Computed values

crystal & symmetry & system & functional & remark & result \\
\hline
ordered GaTe$_{0.5}$Se$_{0.5}$ & - & sheet & PET-OMat-S+D3(BJ) (machine-learned potential) & - & lowest optical phonon frequency at Γ (imaginary shown as negative) 44.85 1/cm \\
HfSSe & P3m1, No. 156 & +0.5% (0001) biaxial strain & PBE+D3(BJ) & - & lowest optical phonon frequency at Γ (imaginary shown as negative) 108.1 1/cm \\
Li2ScAlO4 & P-3m1 & - & SevenNet-0 (machine-learned potential) & - & lowest optical phonon frequency at Γ (imaginary shown as negative) -156.9 1/cm \\
ordered In$_{0.5}$Ga$_{0.5}$P$_{0.625}$As$_{0.375}$ & P1, No. 1 & - & PET-MAD-S 1.6 (machine-learned potential) & - & lowest optical phonon frequency at Γ (imaginary shown as negative) 54.65 1/cm \\
Pd$_2$Pb$_3$ & P$\bar{3}$m1, No. 164 & - & PET-MAD-S 1.6 (machine-learned potential) & - & lowest optical phonon frequency at Γ (imaginary shown as negative) 52.22 1/cm \\
SrCaRu2O6 & I-42m & - & DFT (PBE) & - & lowest optical phonon frequency at Γ (imaginary shown as negative) -152.4 1/cm \\
CuAu-ordered GaSb$_{0.5}$As$_{0.5}$ & P$\bar{4}$m2, No. 115 & +1% (001) biaxial strain & PET-OMat-S (machine-learned potential) & - & lowest optical phonon frequency at Γ (imaginary shown as negative) 63.83 1/cm \\
InScBN$_3$ & Cm, No. 8 & - & PET-OMAD-S+D3(BJ) (machine-learned potential) & - & lowest optical phonon frequency at Γ (imaginary shown as negative) -357.4 1/cm \\
cubic PbMoO$_3$ & - & - & DFT (r2SCAN) & - & lowest optical phonon frequency at Γ (imaginary shown as negative) 32.21 1/cm \\
Ba$_2$LaAg$_5$Se$_6$ & C2/m, No. 12 & - & MACE-MPA-0 (machine-learned potential) & - & lowest optical phonon frequency at Γ (imaginary shown as negative) 27.06 1/cm \\
Pb2SSe & R-3m & at 2 GPa & MACE-MPA-0 (machine-learned potential) & - & lowest optical phonon frequency at Γ (imaginary shown as negative) 51.10 1/cm \\
CaSrSn2O6 & I-42m & - & MACE-MPA-0 (machine-learned potential) & - & lowest optical phonon frequency at Γ (imaginary shown as negative) -136.7 1/cm \\
MgRuPBi & R3m & - & SevenNet-0 (machine-learned potential) & - & lowest optical phonon frequency at Γ (imaginary shown as negative) 28.49 1/cm \\
VSe$_2$ (vanadium diselenide) & - & sheet & DFT (PBE) & - & lowest optical phonon frequency at Γ (imaginary shown as negative) 117.9 1/cm \\
MgSn$_3$O$_4$ & Cm, No. 8 & uniaxially strained by +2.4% along [001] & PBE+D3(BJ) & - & lowest optical phonon frequency at Γ (imaginary shown as negative) 23.19 1/cm \\
LiAg3O2 & R-3m & - & r2SCAN+D3(BJ)-ATM & - & lowest optical phonon frequency at Γ (imaginary shown as negative) 39.80 1/cm \\
Al2PAs & R3m & +3% uniaxial strain along [0001], other dimensions held & DFT (PBEsol) & - & lowest optical phonon frequency at Γ (imaginary shown as negative) 90.68 1/cm; direction-averaged optical dielectric constant 9.042 \\
LaPt2GeSn & Pmm2 & - & PET-MAD-S 1.6 (machine-learned potential) & - & lowest optical phonon frequency at Γ (imaginary shown as negative) -39.26 1/cm \\
CoNiCu$_2$ & Pmm2, No. 25 & - & PET-OMat-S (machine-learned potential) & - & lowest optical phonon frequency at Γ (imaginary shown as negative) 112.5 1/cm \\
SrCu$_2$O$_3$ & Cmmm, No. 65 & P = 3 GPa & DFT (PBEsol) & - & lowest optical phonon frequency at Γ (imaginary shown as negative) 117.0 1/cm \\
Mg$_3$GaN & Pm$\bar{3}$m, No. 221 & - & DFT (PBEsol) & - & lowest optical phonon frequency at Γ (imaginary shown as negative) 156.8 1/cm \\
Cu3Au-type MnPt$_3$ & - & - & DFT (PBEsol) & - & lowest optical phonon frequency at Γ (imaginary shown as negative) 124.8 1/cm \\
H2TaNbO6 & C2/c & - & MACE-MPA-0 (machine-learned potential) & - & lowest optical phonon frequency at Γ (imaginary shown as negative) 33.37 1/cm \\
GeSc2Te4 & I-4m2 & - & DFT (PBEsol) & - & lowest optical phonon frequency at Γ (imaginary shown as negative) -30.47 1/cm \\
Mg3Cu5 & C222 & - & EAM (force field) & - & lowest optical phonon frequency at Γ (imaginary shown as negative) -31.53 1/cm \\
LaSi2TaO8 & I-4m2 & - & DFT (PBEsol) & - & lowest optical phonon frequency at Γ (imaginary shown as negative) 88.92 1/cm \\
Bi2O2Se & I4/mmm & -0.75% uniaxial strain along [001] & DFT (PBE) & - & lowest optical phonon frequency at Γ (imaginary shown as negative) 25.14 1/cm \\
InSb (indium antimonide) & Pa$\bar{3}$, No. 205 & - & DFT (PBEsol) & - & lowest optical phonon frequency at Γ (imaginary shown as negative) 35.71 1/cm \\
BN (boron nitride) & - & sheet, isotropic in-plane strain of +2.25% & DFT (PBEsol) & - & lowest optical phonon frequency at Γ (imaginary shown as negative) 807.6 1/cm \\
RbY$_2$CuS$_4$ & Cmcm, No. 63 & - & PET-MAD-S 1.6 (machine-learned potential) & - & lowest optical phonon frequency at Γ (imaginary shown as negative) 48.15 1/cm \\
MnGeO$_4$ & Cmmm, No. 65 & - & MACE-MPA-0 (machine-learned potential) & not the ground state & lowest optical phonon frequency at Γ (imaginary shown as negative) 130.1 1/cm \\
PbSnS$_2$ & Pmm2, No. 25 & - & CHGNet 0.3.0 (machine-learned potential) & doubtful & lowest optical phonon frequency at Γ (imaginary shown as negative) 29.66 1/cm \\